compound & system & method & shortest adsorbate-surface Si(ads)···As(surf) contact (non-bonded) [Å] & largest change in Si–H bond distance upon adsorption [Å] \\
\hline
SiH4 adsorbed on GaAs(100)-(2×2), ending in As-S pairs & molecularly adsorbed at 0.78 per nm² & r2SCAN+rVV10 & 3.67 & 0.008 \\